According to transition-state theory on rev-vdW-DF2//r²SCAN+rVV10 (no better than guessing on published processes), the initial uptake of (cyclopentadienyl)tris(dimethylamido)hafnium after the inhibitor pivalic acid (100 Pa; a layer with a one-molecule gap in each cell wherever it stays) on pair of bare Cu(111) and, as its reference, amorphous SiO2 with 4.1 OH/nm² (10 Pa precursor partial pressure) (remark: this method missed its lab check on sticking probabilities; first steps on ideal surfaces, not a film's selectivity; one patch of a glass that a learned potential made; the slab has a lower form; this approach missed its lab check on selectivity; uptake on Cu(111) is rough; uptake on SiO2 is rough) has a log10 of the uptake selectivity for Cu(111) over SiO2 (ratio of rates) at 150 °C of -4.7.